{"compound": "NaKCl2", "space_group": "R-3m", "system": "(11-20) surface, 6.4 Å film", "method": "HSE06@PBE", "calculated minimum direct band gap [eV]": 5.369}
{"compound": "Hf4Se3S5", "space_group": "Cm", "system": "atomically thin sheet, layer count 2", "method": "DFT-LDA", "calculated minimum direct band gap [eV]": 0.509}
{"compound": "Cs2PtC2", "space_group": "P-3m1", "system": "(11-20) facet, film thickness 8.6 Å", "method": "r2SCAN meta-GGA", "calculated minimum direct band gap [eV]": 0.913}
{"compound": "BaCl2", "system": "(001) thin film, around 9 angstroms thick, outermost chlorine swapped out for bromine", "method": "optB88-vdW", "calculated minimum direct band gap [eV]": 4.963}
{"compound": "phase III KNO3", "system": "(11-20) facet, film thickness 5.5 Å", "method": "r2SCAN meta-GGA", "calculated minimum direct band gap [eV]": 3.882}
{"compound": "Ge4SSeTe2", "space_group": "Pm", "system": "sheet, 1 layer", "method": "HSE06@PBE", "calculated minimum direct band gap [eV]": 0.904}
{"compound": "chalcopyrite CuAlS2", "space_group": "I-42d", "system": "(110) facet, film thickness 7.5 Å", "method": "DFT (PBEsol)", "calculated minimum direct band gap [eV]": 1.885, "experimental value": "bulk CuAlS2 (I-42d): band gap 3.45 eV"}
{"compound": "GaAl2SbAs2", "space_group": "I-4m2", "system": "(100) surface, 4.2 Å film", "method": "RPBE", "calculated minimum direct band gap [eV]": 1.403}
{"compound": "SnPbSTe", "space_group": "R3m", "method": "HSEsol", "calculated minimum direct band gap [eV]": 0.594}
{"compound": "PbSnSSe", "space_group": "R3m", "system": "(11-20) surface, 8.5 Å film", "method": "HSE03", "calculated minimum direct band gap [eV]": 1.553}
{"compound": "Ge5S2Te3", "space_group": "Cm", "method": "DFT (PBEsol)", "calculated minimum direct band gap [eV]": 0.413}
{"compound": "CdI2-type MgI2", "space_group": "P-3m1", "system": "sheet, 2 layers", "method": "GLLB-SC", "calculated minimum direct band gap [eV]": 6.595}
{"compound": "Cd2SeTe", "space_group": "P3m1", "system": "(11-20) facet, film thickness 4.5 Å", "method": "HSEsol", "calculated minimum direct band gap [eV]": 2.944}
{"compound": "PbSnO2", "space_group": "P4/nmm", "system": "sheet, 1 layer", "method": "PBE0@PBE", "calculated minimum direct band gap [eV]": 4.180}
{"compound": "Rb2SiF6", "space_group": "Fm-3m", "system": "(110) surface, 9.2 Å film", "method": "HSE06@PBE", "calculated minimum direct band gap [eV]": 8.642}
{"compound": "ZrGeO4", "space_group": "I41/a", "system": "(001) surface, 8.0 Å film", "method": "PBE0@PBE", "calculated minimum direct band gap [eV]": 6.364}